First-principles data

* TaNb2W6Al3 (Immm): HSE06 (remark: doubtful: it relaxed to a cell whose proportions differ from the given one's by over 8%) computed band gap 0.00 eV
* MgZn2O3, (10-10) film, about 10 Å thick ({211} on the underlying cubic axes), with Sn for the outermost Zn: PBEsol computed band gap 1.11 eV